DFT results

| Compound | Space group | Case | Functional | Electron effective mass [electron masses] |
|---|---|---|---|---|
| C6H4BCl3N2Se | C2/m | at 6 GPa | r²SCAN+rVV10 | 2.28 |